Relaxed structures from a DFT study of the reaction TiBr4* → TiBr3* + Br* on Al-terminated Al3Ti(110) precovered with 7.1 CH3 per nm²

They can include metastable forms and reference structures, such as a clean host or a free molecule. Learned potentials proposed many of the starting structures, and made any amorphous part.

A slab (Al66C10H30Ti18), relaxed in rev-vdW-DF2 with the first 48 atoms held:
124
Lattice="10.842 0 0 -2.7105 12.9145 0 0 0 25" pbc="T T F"
Al 1.355 2.152 6
Al 4.066 2.152 6
Al 6.776 2.152 6
Al 9.487 2.152 6
Al -1.355 6.457 6
Al 1.355 6.457 6
Al 4.066 6.457 6
Al 6.776 6.457 6
Al -1.355 10.762 6
Al 1.355 10.762 6
Al 4.066 10.762 6
Al 6.776 10.762 6
Al 0 0 7.355
Ti 2.711 0 7.355
Al 5.421 0 7.355
Ti 8.132 0 7.355
Ti 0 4.305 7.355
Al 2.71 4.305 7.355
Ti 5.421 4.305 7.355
Al 8.132 4.305 7.355
Al 0 8.61 7.355
Ti 2.711 8.61 7.355
Al 5.421 8.61 7.355
Ti 8.131 8.61 7.355
Al 1.355 2.152 8.71
Al 4.066 2.152 8.71
Al 6.776 2.152 8.71
Al 9.487 2.152 8.71
Al -1.355 6.457 8.71
Al 1.355 6.457 8.71
Al 4.066 6.457 8.71
Al 6.776 6.457 8.71
Al -1.355 10.762 8.71
Al 1.355 10.762 8.71
Al 4.066 10.762 8.71
Al 6.776 10.762 8.71
Ti 0 0 10.066
Al 2.711 0 10.066
Ti 5.421 0 10.066
Al 8.132 0 10.066
Al 0 4.305 10.066
Ti 2.71 4.305 10.066
Al 5.421 4.305 10.066
Ti 8.132 4.305 10.066
Ti 0 8.61 10.066
Al 2.711 8.61 10.066
Ti 5.421 8.61 10.066
Al 8.131 8.61 10.066
Al 1.373 2.165 11.281
Al 1.349 6.465 11.28
Al 6.797 2.134 11.425
Al 4.079 2.161 11.435
Al 9.517 2.154 11.446
Al 6.793 6.441 11.435
Al 4.063 6.454 11.439
Al 6.787 10.722 11.378
Al 1.344 10.759 11.426
Al 4.075 10.756 11.433
Al -1.347 6.48 11.47
Al -1.38 10.793 11.457
Ti 2.742 0.063 12.711
Ti 0.057 4.331 12.707
Ti 5.435 4.264 12.733
Ti 2.689 8.619 12.708
Ti 5.468 12.899 12.739
Ti 8.109 8.632 12.845
Al 0.022 0.03 12.886
Al 2.754 4.34 12.915
Al 8.175 4.261 12.943
Al 5.376 8.53 12.889
Al 5.446 0.004 12.969
Al -0.034 8.697 12.956
Al 1.386 2.165 13.849
Al 1.347 6.495 13.846
Al 6.793 10.824 14.007
Al 6.804 2.116 14.222
Al 6.772 6.322 14.166
Al 1.408 10.726 14.212
Al 4.112 10.828 14.245
Al -1.258 10.992 14.204
Al 9.58 2.208 14.267
Al 4.047 2.278 14.289
Al -1.292 6.485 14.278
Al 4.005 6.52 14.265
H 7.935 8.55 15.094
C 7.237 9.386 15.379
H 6.308 8.911 15.722
C 6.814 5.735 16.104
C 1.235 10.136 16.142
C -1.528 11.707 16.076
C 6.733 1.617 16.177
C 3.583 2.491 16.243
H 7.731 9.87 16.234
H -2.514 12.187 16.186
H -0.763 12.486 16.23
C 9.91 2.322 16.254
H 5.945 5.094 16.311
H 7.722 5.144 16.29
C -0.899 6.646 16.25
C 3.672 6.579 16.251
H 0.303 9.574 16.295
C 4.37 10.872 16.25
H 7.589 0.982 16.444
H 5.815 1.053 16.395
H 2.636 3.044 16.365
H 0.062 7.159 16.419
H 2.074 9.468 16.384
H 0.053 2.76 16.479
H 2.712 7.067 16.483
H 5.337 11.318 16.531
H 9.863 1.33 16.728
H 3.468 1.515 16.739
H 9.146 2.962 16.723
H -0.827 5.647 16.709
H 3.651 5.565 16.68
H 4.315 9.862 16.684
H 3.579 11.485 16.707
H 6.747 2.515 16.814
H 4.368 3.055 16.771
H 6.799 6.581 16.806
H 4.463 7.15 16.761
H 9.165 7.217 16.78
H 1.249 10.985 16.842
H -1.409 10.954 16.869
